Calculated properties

Crystal; Symmetry; System; Theory; Surface energy [J/m2]
PbS; Pnma; (011) surface; r2SCAN+rVV10; 0.28
Cu3Ti3O8; P4332; (100) surface; r2SCAN meta-GGA; 0.67